Sc2GeSe4 in C2/m was studied in HSE06 hybrid DFT, where its computed electronic band gap equals 1.1 eV.

Within HSE06 hybrid DFT, C11b Cr₂Al in I4/mmm (uniaxially strained by +2% along [100]) is found to have a computed electronic band gap of 0.0 eV.